DFT results

PBEsol+DMFT gives tetragonal Pt2RhSn in P4/mmm, No. 123 (-2.4% uniaxial strain along [110]) a calculated band gap of 0.00 eV.

HSE gives Ba2SrO3 in Immm (+1.5% uniaxial strain along [010]) a calculated band gap of 3.68 eV.

r2SCAN50 predicts that rhombohedral ordered Ga0.5Al0.5BN2 in R3m, No. 160 (-1% biaxial strain in the (0001) plane) has a calculated band gap of 6.85 eV.

rVV10 gives rhombohedral As2Pb2STe4 in R3m, No. 160 a calculated band gap of 0.20 eV.